First-principles data

Task: estimate the r²SCAN result for Ni₄Zn₃Te in P4/nmm.
Answer: bulk modulus 45 GPa

Q: What does r²SCAN give for In₂GaAlN₄ in I-4?
A: The total magnetic moment per atom is 0.00 μ_B/atom.

Task: estimate the r²SCAN result for a (1-10) slab of Li₁₂Mo₆O₂₃Se in P1.
Answer: surface energy per unit area 0.39 J/m²

Q: What does r²SCAN give for YInTe₂ in R-3m?
A: The total magnetic moment per atom is 0.00 μ_B/atom.

Q: What does r²SCAN give for a (0001) slab of Ta₅Au₄C₃ in P-3m1 (remark: on the second side of (0001), next to Au)?
A: The r2SCAN E_act for H₂O_ads dissociation is 1.37 eV, the r²SCAN barrier height E_b for dissociative chemisorption of gaseous H₂O is 1.05 eV, the r2SCAN dissociative adsorption energy of H₂O (adjacent fragments) is 0.43 eV and the r2SCAN transition-state energy for H₂O dissociation is 1.05 eV.

Q: What does r²SCAN+rVV10 give for CdZn3Sn4N8 in C2?
A: The volume per atom is 13.8 A^3/atom.

Q: What does r²SCAN+rVV10 give for Y4Si9 in P-6?
A: The bulk modulus is 86 GPa.

Task: estimate the r²SCAN result for a (11-21) slab of 4H-barium germanate (remark: perhaps lowered by a distortion).
Answer: surface energy per unit area 0.77 J/m²